| Crystal | Method | Remark | Energy barrier measured from the isolated adsorbed reactants [eV] |
|---|---|---|---|
| step in which adsorbed CH3C(O)O and adsorbed O react to give adsorbed CH2C(O)O and adsorbed OH on Ni(111) | optB88-vdW//rev-vdW-DF2 | the same calculation in rev-vdW-DF2 missed its lab check; the barrier may be too low, as DFT didn't follow the whole path | 1.49 |
| step in which adsorbed CH3OH and adsorbed Br react to give adsorbed CH3O and adsorbed HBr on Mo(110) | RPBE//rev-vdW-DF2 | - | 1.54 |
| step in which adsorbed CH2CHCH2 and adsorbed O react to give adsorbed CH2CCH2 and adsorbed OH on Ir(211) | optB88-vdW//rev-vdW-DF2 | the same calculation in rev-vdW-DF2 missed its lab check; a much lower path may exist | 2.26 |
| reaction Ta(N(CH3)2)2N* + H* → Ta(N(CH3)2)N* + HN(CH3)2* on N-terminated ε-TaN(10-11) | optB88-vdW//rev-vdW-DF2 | the same calculation in rev-vdW-DF2 missed its lab check; the saddle is only one stage's, and another may be higher; DFT didn't follow the whole path | 2.29 |
| TaI5* + SiCl3* → TaI4* + SiCl3I* on TaSi2(10-12) (Si termination) | r²SCAN+rVV10//rev-vdW-DF2 | the same calculation in rev-vdW-DF2 missed its lab check; the barrier may be far too high, as the path may not begin at the reactant's lowest pose; only an estimate, as no saddle converged; further bonds break past the saddle | 0.96 |
| surface reaction Al(CH3CH(CH2)CH3)2(ads) + TaI5(ads) → Al(CH3CH(CH2)CH3)2I(ads) + TaI4(ads) on Al-terminated Al3Ta(110) | RPBE//rev-vdW-DF2 | close to its periodic image, so may depend on the cell's size; a lower minimum lies just before the saddle | 0.17 |
| reaction RhH* + H* → Rh* + H2* on Rh(111) | r²SCAN+rVV10//rev-vdW-DF2 | the same calculation in rev-vdW-DF2 missed its lab check; the slab's lower magnetic state isn't used | 0.72 |
| TiBr4* + AlI2* → AlBrI2* + TiBr3* on Al3Ti(110) (Al termination) | r²SCAN+rVV10//rev-vdW-DF2 | the same calculation in rev-vdW-DF2 missed its lab check; may include the slab's own magnetism; the program warned about an electronic state; further bonds break past the saddle | 0.29 |
| surface reaction MoO(NH2)Cl3(ads) + H(ads) → MoO(NH2)Cl2(ads) + HCl(ads) on Mo/N-terminated β-Mo2N(001) | RPBE//rev-vdW-DF2 | close to its periodic image, so may depend on the cell's size; probably too high; only an estimate, as no saddle converged | 1.44 |
| step in which adsorbed CH3C(C)C(CH)CH3 and adsorbed O react to give adsorbed CH3C(C)C(C)CH3 and adsorbed OH on Ru(10-11) | rev-vdW-DF2 | this method missed its lab check | 1.37 |
| step in which adsorbed CH3N(CH)CHCN(CH3)CH3 and adsorbed O react to give adsorbed CH3N(CH)CHCN(CH2)CH3 and adsorbed OH on Co(0001) | RPBE//rev-vdW-DF2 | - | 1.43 |
| the reaction CoCl2* + H* → CoCl* + HCl* on Al/Co-terminated CoAl(110) | rev-vdW-DF2 | this method missed its lab check; the program warned about an electronic state | 2.14 |
| reaction RhCl(PF3)2* + Al(CH3)2* → Al(CH3)2Cl* + Rh(PF3)2* on the Al/Rh-terminated RhAl(110) surface | RPBE//rev-vdW-DF2 | only an estimate, as no saddle converged; the top lies below the separated reactants or products | -0.34 |
| surface reaction WOF4(ads) + AlH2(ads) → WOF3(ads) + AlH2F(ads) on W(110) | RPBE//rev-vdW-DF2 | - | 0.41 |
| elementary step RuF2(ads) + H(ads) → RuF(ads) + HF(ads) on the Al-terminated (100) surface of RuAl | rev-vdW-DF2 | this method missed its lab check; only an estimate, as no saddle converged | 1.59 |
| MoCl2* + H* → MoCl* + HCl* on the Si-terminated (10-11) surface of hexagonal MoSi2 | r²SCAN+rVV10//rev-vdW-DF2 | the same calculation in rev-vdW-DF2 missed its lab check; a bond is so stretched that an adsorbate may be little more than its pieces; the saddle is only one stage's, and another may be higher; the path may not begin at the reactant's pose; DFT didn't follow the whole path | 1.48 |
| reaction Al(CH3CH(CH2)CH3)3I* + TiI3* → Al(CH3CH(CH2)CH3)2I* + Ti(CH3CH(CH2)CH3)I3* on Al-terminated γ-TiAl(110) | RPBE//rev-vdW-DF2 | may include the slab's own magnetism | 1.76 |
| reaction ScCl3* + AlI2* → AlClI2* + ScCl2* on the Al/Sc-terminated Al3Sc(111) surface | r²SCAN+rVV10//rev-vdW-DF2 | the same calculation in rev-vdW-DF2 missed its lab check; the barrier may be too low, as DFT didn't follow the whole path; the top lies below the separated reactants or products | 0.54 |
| WOCl4* + H* → WOCl3* + HCl* on Si-terminated tetragonal WSi2(112) | r²SCAN+rVV10//rev-vdW-DF2 | the same calculation in rev-vdW-DF2 missed its lab check; the saddle is only one stage's, and another may be higher; a lower path, on which other bonds change too, may exist; the barrier may be far too high, as the path may not begin at the reactant's lowest pose; DFT didn't follow the whole path | 2.13 |
| the reaction Ti(CH3CH(CH3)O)4(NH)* + H* → Ti(CH3CH(CH3)O)3(NH)* + CH3CH(CH3)OH* on N/Ti-terminated TiN(100) | RPBE//rev-vdW-DF2 | the saddle is only one stage's, and another may be higher; DFT didn't follow the whole path | 0.39 |
| elementary step SiH4(ads) + I(ads) → SiH3(ads) + HI(ads) on the Si-terminated (10-12) surface of NbSi2 | rev-vdW-DF2 | this method missed its lab check; a lower path, on which other bonds change too, may exist | 1.63 |
| adsorbed SiCl + adsorbed H → adsorbed HCl + adsorbed Si over Cu(111) | RPBE//rev-vdW-DF2 | only an estimate, as no saddle converged | 1.60 |